Calculated properties

Crystal & Symmetry & Theory & Remark & E$_{form}$ [eV atom⁻¹] \\
\hline
InGaSe2 & P-6m2 & rSCAN & doubtful: it includes the strain energy of another functional's geometry & -0.7 \\